First-principles data

crystal & case & theory & remark & result \\
\hline
amorphous HfO2 on amorphous SiO2 & Hf atom (bonded to 6 O at 1.92 to 2.58 Å; 2.2 Å from the defect's centre; 4.7 Å into the amorphous HfO2 from the interface) at an O vacancy (charge +2; 5.5 Å into the amorphous HfO2 from the interface) in a stack & HSE06 ΔSCF & atoms' shifts narrowly missed their lab check; one small model of the interface; the frozen core made Hf's shifts 21% too large in test molecules & hafnium 4f binding energy minus its average over the interior of the amorphous HfO2 lacking the defect 0.24 eV \\
baddeleyite-type hafnium dioxide & S_O-F_O complex, charge +1, on the O site with 3 Hf at 2.04 to 2.14 Å, atom: Hf with 5 O at 2.07 to 2.16 Å, 1 F at 2.32 Å and 1 S at 2.38 Å, 2.3 Å from the defect & PBEsol ΔSCF on r2SCAN geometries & such values missed their lab check, which had only other elements; the frozen core may make Hf's shifts 10 to 20% too large & Hf 4f core-level binding energy shift from the defect-free crystal 0.16 eV \\